DFT results

amorphous InGaZnO4, O atom (bonded to 3 In and 1 Ga; 2.75 Å from the defect) at an O vacancy holding one H (charge -1; as H on metal; the missing O was bonded to 3 In and 1 Ga; nearest metals In at 2.1 Å, In at 2.3 Å, Ga at 2.4 Å, In at 2.6 Å and Ga at 3.7 Å) by DFT-r2SCAN (remark: not checked against measurements; a learned potential made the glass; metals trap two of the electrons, and in HSE06 such forms are almost never as stable as charge +1; without the cell's charged background, about 0.2 eV higher per unit of positive charge; with the core hole its sign may differ) -> ΔE$_B$(O 1s, initial state) with respect to the pristine-film O average -0.21 eV, initial-state chemical shift of the O 1s XPS binding energy from the same atom's defect-free value -0.03 eV